{"compound": "Au1 Pd8 Sn2", "space_group": "P1̄", "system": "In at the Sn position, site fraction 1/6", "method": "r2SCAN meta-GGA", "lattice constant a [Å]": 4.115, "lattice constant b [Å]": 6.477, "lattice constant c [Å]": 7.342, "mean distance from the doped site to its 12 nearest neighbours [Å]": 2.858, "change in volume per atom [%]": -0.166}
{"compound": "Br6 Na1 Rb1 Te1", "space_group": "P312", "method": "r2SCAN meta-GGA", "mean electron mass [m_e]": 1.49}
{"compound": "Fe2 O6 Y1", "space_group": "P3̄1m", "method": "r2SCAN-L", "remark": "doubtful: so small a gap may close between the k-points", "calculated band gap [eV]": 0.05}
{"compound": "Ge7S2Se3Te2", "space_group": "Cm", "system": "neutral S-on-Te antisite (site 2 of 2), 42-atom cell, from the pure elements", "method": "r2SCAN meta-GGA", "defect formation energy [eV]": -0.32}
{"compound": "Ba1 Bi1 O6 Sc1 Sr1", "space_group": "R3", "method": "r2SCAN meta-GGA", "remark": "doubtful", "hole mass (harmonic mean over directions) [m_e]": 2.524}
{"compound": "Ba1 O3 Pt1 Sr1", "space_group": "C2/m", "system": "(100) facet, 12.9 Å slab", "method": "AM05", "electron affinity [eV]": 1.31}
{"compound": "Co4CuSe8", "space_group": "F-43m", "method": "r2SCAN meta-GGA", "density of states within about 0.4 eV of the Fermi level [states/eV per atom]": 0.510}
{"compound": "Cl3 Li1 Zn1", "space_group": "Cmc2₁", "system": "2D sheet, 2 ML", "method": "rVV10", "electron affinity [eV]": 3.73}